compound & space group & functional & result \\
\hline
Zr3C2N & #139 & SevenNet-l3i5 (machine-learned potential) & elastic constant C44 125.4 GPa; Poisson's ratio (Hill average) 0.251; longitudinal speed of sound in a polycrystal 7.959 km/s; transverse speed of sound in a polycrystal 4.590 km/s; elastic Debye temperature 646.7 K \\
Hf2Nb2VN5 & P3m1 & PET-OMAD-S (machine-learned potential) & elastic constant C44 144.7 GPa; Poisson's ratio (Hill average) 0.246; longitudinal speed of sound in a polycrystal 6.991 km/s; transverse speed of sound in a polycrystal 4.059 km/s; elastic Debye temperature 610.4 K \\
In4GaP3Sb2 & #160 & PET-OMAD-S (machine-learned potential) & elastic constant C44 20.71 GPa; Poisson's ratio (Hill average) 0.315; Vickers hardness (empirical estimate) 3.380 GPa; longitudinal speed of sound in a polycrystal 3.996 km/s; transverse speed of sound in a polycrystal 2.078 km/s; elastic Debye temperature 228.8 K \\
GaAl3As2Sb2 & #115 & PET-MAD-S 1.6 (machine-learned potential) & elastic constant C44 45.20 GPa; Poisson's ratio (Hill average) 0.256; Vickers hardness (empirical estimate) 5.164 GPa; longitudinal speed of sound in a polycrystal 4.894 km/s; transverse speed of sound in a polycrystal 2.802 km/s; elastic Debye temperature 313.2 K \\
HfZrIr2As2 & #115 & BEEF-vdW & elastic constant C44 65.35 GPa; Poisson's ratio (Hill average) 0.336; longitudinal speed of sound in a polycrystal 4.469 km/s; transverse speed of sound in a polycrystal 2.223 km/s; elastic Debye temperature 276.0 K \\
RbLiZnF6 & #149 & PET-MAD-S 1.6 (machine-learned potential) & elastic constant C44 13.82 GPa; Poisson's ratio (Hill average) 0.309; longitudinal speed of sound in a polycrystal 3.640 km/s; transverse speed of sound in a polycrystal 1.914 km/s; elastic Debye temperature 254.8 K \\
NaSr2InBr6 & #146 & MACE-MPA-0 (machine-learned potential) & elastic constant C44 7.77 GPa; Poisson's ratio (Hill average) 0.360; longitudinal speed of sound in a polycrystal 2.718 km/s; transverse speed of sound in a polycrystal 1.272 km/s; elastic Debye temperature 126.9 K \\
Al3PAsSb & #156 & PET-MAD-S 1.6 (machine-learned potential) & elastic constant C44 33.78 GPa; Poisson's ratio (Hill average) 0.260; Vickers hardness (empirical estimate) 5.582 GPa; longitudinal speed of sound in a polycrystal 5.678 km/s; transverse speed of sound in a polycrystal 3.232 km/s; elastic Debye temperature 370.1 K \\
Pd2AgCu3 & #123 & PET-OMat-S (machine-learned potential) & elastic constant C44 83.54 GPa; Poisson's ratio (Hill average) 0.381 \\
Ba2RuAgC & #123 & MACE-MPA-0 (machine-learned potential) & elastic constant C44 9.27 GPa; Poisson's ratio (Hill average) 0.300; longitudinal speed of sound in a polycrystal 3.477 km/s; transverse speed of sound in a polycrystal 1.858 km/s; elastic Debye temperature 205.0 K \\
Fr3OI & #194 & DFT (PBEsol) & elastic constant C44 3.10 GPa; Poisson's ratio (Hill average) 0.281; longitudinal speed of sound in a polycrystal 1.685 km/s; transverse speed of sound in a polycrystal 0.930 km/s; elastic Debye temperature 89.36 K \\
Y6Cu2AlIn3 & I4mm & PET-MAD-S 1.6 (machine-learned potential) & elastic constant C44 39.43 GPa; Poisson's ratio (Hill average) 0.285; longitudinal speed of sound in a polycrystal 4.146 km/s; transverse speed of sound in a polycrystal 2.275 km/s; elastic Debye temperature 261.2 K \\